DFT results

## (010)-oriented Fe2NiB surface (Pnma)
r²SCAN results
surface energy: 2.6 J m-2